DFT results

Si: the Si(001) surface with 1 N and 3 H added, structure 4636fb / PBEsol / energy change from the start -0.01 eV